Simulation summary

| Formula | Space group | Theory | Result |
|---|---|---|---|
| (10-12)-oriented C2VW surface | P6_3/mmc | r²SCAN | surface energy per unit area 2.9 J m⁻² |
| ThAgAsO | R-3m | r²SCAN | calculated density 9.08 g/cc; decomposition energy (negative if stable) 121 meV atom⁻¹; energy of cohesion 5.56 eV/atom |
| La3Si2 | R-3 | r²SCAN | modulus of rigidity (G) 25 GPa; Young's modulus E 63 GPa |
| ClGaHgS2 | I-4 | HSE06 | calculated E_gap 2.5 eV |
| CoGaGe2Ni | P3m1 | PBEsol | net magnetization 0.0 μ_B/atom |
| As4HNi4Zn4 | Cm | r²SCAN | net magnetization 0.0 μ_B/atom |
| IrMoO6 | P2_1/c | r²SCAN | calculated density 6.27 g/cc; decomposition energy (negative if stable) 123 meV atom⁻¹; energy of cohesion 5.00 eV/atom; N(E_F) 0.15 per eV per atom |
| CdGaLiO3 | R-3m | r²SCAN+rVV10 | formation energy per atom -1.7 eV/atom |